First-principles data

Cd$_{2}$ZnC$_{10}$N$_{4}$O$_{8}$H$_{14}$Cl$_{4}$ (space group No. 2) by r²SCAN+rVV10 (remark: doubtful) → electron effective mass 6.22 m_e
SrNi$_{2}$P$_{2}$ (space group No. 139) by rMS-RPBEl → calculated band gap 0.00 eV [measured: SrNi2P2 (phase not stated): band gap = 0 eV (a metal, no gap)]
C$_{28}$H$_{22}$O$_{2}$S$_{4}$ (space group No. 14), at 1 GPa by rVV10 → hole mass (harmonic mean over directions) 1.358 m_e
Au2CoSn (space group P4/mmm) by r2SCAN meta-GGA (remark: doubtful: it relaxed to a cell whose proportions differ from the given one's by over 8%) → lowest optical phonon at the zone centre (negative if imaginary) 20.55 cm⁻¹